Calculations on sodium copper oxide (Na3CuO3) (P42/mnm, tetragonal) with r²SCAN yield an electron DOS mass m_de of 13 m_e, a N_C (300 K) of 1.2e+21 cm^-3, an energy separation to the next conduction band of 0.00 eV, a m_h of 18 m_e, a hole DOS effective mass of 18 m_e and a VB effective density of states at 300 K of 1.9e+21 cm^-3.
Calculations on thallium copper chromium bromide (Tl2CuCrBr6) (Fm-3m, cubic) with r2SCAN+U+rVV10 yield an electron DOS mass m_de of 0.91 m_e, a N_C (300 K) of 2.2e+19 cm^-3, a separation between the lowest conduction band and the next one of the same spin of 0.52 eV, a m_h of 0.69 m_e, a hole DOS effective mass of 3.2 m_e and a VB effective density of states at 300 K of 1.4e+20 cm^-3.
With r2SCAN+rVV10, we obtain for Cs6HCl3F2 (C2/m, monoclinic) an electron DOS mass m_de of 1.6 m_e, a N_C (300 K) of 5e+19 cm^-3, an energy separation to the next conduction band of 0.27 eV, a m_h of 15 m_e, a hole DOS effective mass of 15 m_e and a VB effective density of states at 300 K of 1.5e+21 cm^-3.
With r2SCAN+rVV10, we obtain for rubidium lithium lutetium bromide (Rb2LiLuBr6) (Fm-3m, cubic) an electron DOS mass m_de of 3.3 m_e, a N_C (300 K) of 1.5e+20 cm^-3, an energy separation to the next conduction band of 0.00 eV, a m_h of 1.5 m_e, a hole DOS effective mass of 6.2 m_e and a VB effective density of states at 300 K of 3.8e+20 cm^-3.
Calculations on Rb3NbF6 (P-1) with r²SCAN yield an electron DOS mass m_de of 19 m_e, a N_C (300 K) of 2.1e+21 cm^-3, a separation between the lowest conduction band and the next one of the same spin of 0.53 eV, an energy separation to the opposite-spin conduction band minimum of 0.53 eV, a hole DOS effective mass of 28 m_e and a VB effective density of states at 300 K of 3.7e+21 cm^-3.
Calculations on rubidium lithium copper chloride (RbLiCu2Cl4) (I222, orthorhombic) with r2SCAN+rVV10 yield an electron DOS mass m_de of 0.64 m_e, a N_C (300 K) of 1.3e+19 cm^-3, an energy separation to the next conduction band of 1.05 eV, a m_h of 1.4 m_e, a hole DOS effective mass of 1.4 m_e and a VB effective density of states at 300 K of 4.1e+19 cm^-3.
With r²SCAN, we obtain for CuMg30AlO32 (P4/mmm) an electron DOS mass m_de of 0.37 m_e, a N_C (300 K) of 5.7e+18 cm^-3, an energy separation to the next conduction band of 2.41 eV, a hole DOS effective mass of 15 m_e, a VB effective density of states at 300 K of 1.4e+21 cm^-3 and an energy separation between the two highest valence bands of 0.08 eV.
Calculations on CsV(PO4)2 (C2/m, monoclinic) with r²SCAN yield an electron DOS mass m_de of 3.8 m_e, a N_C (300 K) of 1.9e+20 cm^-3, an energy separation to the next conduction band of 0.09 eV, a m_h of 4.0 m_e, a hole DOS effective mass of 5.7 m_e and a VB effective density of states at 300 K of 3.4e+20 cm^-3.
With r2SCAN+U, we obtain for potassium cerium bromide (KCe2Br7) (Cmmm, orthorhombic) an electron DOS mass m_de of 38 m_e, a N_C (300 K) of 5.9e+21 cm^-3, a separation between the lowest conduction band and the next one of the same spin of 0.00 eV, a hole DOS effective mass of 30 m_e, a VB effective density of states at 300 K of 4.1e+21 cm^-3 and a separation of the two highest valence bands in the VBM spin channel of 0.00 eV.
With r2SCAN+U, we obtain for ZnNiP2O7 (P-1, triclinic) an electron DOS mass m_de of 9.8 m_e, a N_C (300 K) of 7.6e+20 cm^-3, a separation between the lowest conduction band and the next one of the same spin of 0.05 eV, a m_h of 26 m_e, a hole DOS effective mass of 16 m_e and a VB effective density of states at 300 K of 1.7e+21 cm^-3.
With r2SCAN+rVV10, we obtain for thallium uranium plutonium selenide (Tl2UPu2Se6) (C2/m, monoclinic) an electron DOS mass m_de of 1.5 m_e, a N_C (300 K) of 4.7e+19 cm^-3, a separation between the lowest conduction band and the next one of the same spin of 0.08 eV, an energy separation to the opposite-spin conduction band minimum of 1.04 eV, a m_h of 1.4 m_e and a hole DOS effective mass of 1.6 m_e.
Calculations on thallium calcium gallium oxide (TlCaGaO4) (Cmcm, orthorhombic) with r²SCAN yield an electron DOS mass m_de of 0.28 m_e, a N_C (300 K) of 3.8e+18 cm^-3, an energy separation to the next conduction band of 1.81 eV, a m_h of 2.9 m_e, a hole DOS effective mass of 6.3 m_e and a VB effective density of states at 300 K of 4e+20 cm^-3.
Calculations on TlAgPb2Cl6 (R3) with r2SCAN+rVV10 yield an electron DOS mass m_de of 5.1 m_e, a N_C (300 K) of 2.9e+20 cm^-3, an energy separation to the next conduction band of 0.18 eV, a m_h of 8.9 m_e, a hole DOS effective mass of 14 m_e and a VB effective density of states at 300 K of 1.3e+21 cm^-3.
With r2SCAN+U, we obtain for rubidium nickel rhodium fluoride (Rb2NiRhF6) (I4/mmm, tetragonal) an electron DOS mass m_de of 4.0 m_e, a N_C (300 K) of 2e+20 cm^-3, a separation between the lowest conduction band and the next one of the same spin of 0.43 eV, a m_h of 2.1 m_e, a hole DOS effective mass of 4.9 m_e and a VB effective density of states at 300 K of 2.7e+20 cm^-3.
Calculations on Cs2RbMoBr6 (Fm-3m) with r2SCAN+U+rVV10 yield an electron DOS mass m_de of 1.4 m_e, a N_C (300 K) of 4.2e+19 cm^-3, a separation between the lowest conduction band and the next one of the same spin of 0.11 eV, a m_h of 3.1 m_e, a hole DOS effective mass of 3.7 m_e and a VB effective density of states at 300 K of 1.8e+20 cm^-3.
With r²SCAN, we obtain for SnGe2O4 (P42/mbc, tetragonal) an electron DOS mass m_de of 0.43 m_e, a N_C (300 K) of 7e+18 cm^-3, an energy separation to the next conduction band of 0.86 eV, a m_h of 1.4 m_e, a hole DOS effective mass of 3.2 m_e and a VB effective density of states at 300 K of 1.5e+20 cm^-3.